[r²SCAN] TiNb2C3 (I4/mmm), (001) surface: work function = 3.57 eV
[r²SCAN] ScMoN2 (P63/mmc), (10-10) surface: work function = 3.66 eV